First-principles data

When Nb2As2P in Cm (in the unit cell of Mo2As2P) is calculated with DFT-PBEsol, the density of states within about 0.2 eV of the Fermi energy is 0.532 states/eV per atom.
We ran LDA (VWN) on PtTi4Al5 in P4/m and found that its density of states within about 0.2 eV of the Fermi energy is 0.621 states/eV per atom.
We ran DFT (LDA) on PbRhO3 in P6_3/mmc (in the unit cell of BaRhO3) and found that its density of states within about 0.2 eV of the Fermi energy is 0.543 states/eV per atom.
When ordered In1.5Ga0.5S2Te in Cm (P = 3 GPa) is calculated with DFT-r2SCAN (remark: doubtful: the average over energy may be far from the value at the Fermi level itself, and can even change the other way), the density of states within about 0.2 eV of the Fermi energy is 0.054 states/eV per atom.
When Pd3In2Sn3 in R-3m is calculated with DFT-HSE06, the density of states within about 0.2 eV of the Fermi energy is 0.314 states/eV per atom.
When Pt2AgAuGa4 in Pm (+2% biaxial strain in the (010) plane) is calculated with optB88-vdW, the density of states within about 0.2 eV of the Fermi energy is 0.250 states/eV per atom.
We ran DFT-r2SCAN on In4SnC2Te in P-6m2 and found that its density of states within about 0.2 eV of the Fermi energy is 0.299 states/eV per atom.
We ran DFT-PBEsol on CdPbPSb in I212121 (on the lattice of CdPbAsSb) and found that its density of states within about 0.2 eV of the Fermi energy is 0.137 states/eV per atom.
We ran DFT-r2SCAN on Ru2Co4Ag in R3m (in the unit cell of Ru2Co4Cu) and found that its density of states within about 0.2 eV of the Fermi energy is 0.949 states/eV per atom, its spin polarization near the Fermi level is -28.53 % and its largest single-site spin moment (m_max) is 1.882 μ_B.
We ran WC on MnPt4Ni5 in P4/m and found that its density of states within about 0.2 eV of the Fermi energy is 1.335 states/eV per atom, its spin polarization near the Fermi level is -32.51 % and its largest single-site spin moment (m_max) is 3.292 μ_B.
When VSiP in P4/nmm (in the unit cell of TaSiP) is calculated with GAM, the density of states within about 0.2 eV of the Fermi energy is 0.269 states/eV per atom.
When CsCl-type VRu (under uniaxial strain of +1.2% in the [111] direction) is calculated with AM05, the density of states within about 0.2 eV of the Fermi energy is 1.616 states/eV per atom, the average Fermi velocity is 3.072 10⁵ m/s, the E_strain is 1.672 meV/atom and the σ (uniaxial, tension positive) is 3.459 GPa.
When RuPtAg2Al4 in P4mm is calculated with DFT-HSE06, the density of states within about 0.2 eV of the Fermi energy is 0.167 states/eV per atom.
When Nb3Pt in Pm-3n (in the unit cell of Hf3Pt) is calculated with DFT-HSE06, the density of states within about 0.2 eV of the Fermi energy is 0.991 states/eV per atom.
When Cr6GaP in Pm-3 is calculated with MS1, the density of states within about 0.2 eV of the Fermi energy is 0.632 states/eV per atom.
When ordered LaP0.8Sb0.2 in C2/m ((001) plane strained biaxially by +1%) is calculated with DFT-r2SCAN, the density of states within about 0.2 eV of the Fermi energy is 0.085 states/eV per atom.
We ran DFT (LDA) on Pd2Ge in P-62m (in the unit cell of Ni2Ge) and found that its density of states within about 0.2 eV of the Fermi energy is 0.194 states/eV per atom.
When SnSi8C in R3m (-2.4% uniaxial strain along [11-20]) is calculated with MGGAC, the density of states within about 0.2 eV of the Fermi energy is 0.100 states/eV per atom.
We ran DFT-r2SCAN on ordered AuCd0.5Zn0.5 in I4/mmm and found that its density of states within about 0.2 eV of the Fermi energy is 0.236 states/eV per atom, its average Fermi velocity is 15.09 10⁵ m/s and its E − E(P4/mmm) is 51.98 meV/atom.
When Ti4VN4 in I4/m is calculated with PBEsol+SOC, the density of states within about 0.2 eV of the Fermi energy is 0.477 states/eV per atom.
We ran DFT-PBEsol on NaCl-type InTe (under uniaxial strain of -1% in the [110] direction) and found that its density of states within about 0.2 eV of the Fermi energy is 0.460 states/eV per atom, its average Fermi velocity is 10.12 10⁵ m/s, its E_strain is 0.450 meV/atom and its σ (uniaxial, tension positive) is -0.480 GPa.
When Fe2PtMnNi4 in P4/mmm is calculated with DFT-HSE06, the density of states within about 0.2 eV of the Fermi energy is 0.355 states/eV per atom, the spin polarization near the Fermi level is -46.96 % and the largest single-site spin moment (m_max) is 3.752 μ_B.
When Y2OsPt3Si4 in P-4m2 (-2.4% biaxial strain in the (001) plane) is calculated with DFT-HSE06, the density of states within about 0.2 eV of the Fermi energy is 0.263 states/eV per atom, the E_strain is 17.11 meV/atom and the mean in-plane normal stress in the tension-positive convention is -6.794 GPa.
We ran WC on Cu5PtNi2 in I4/mmm and found that its density of states within about 0.2 eV of the Fermi energy is 0.831 states/eV per atom.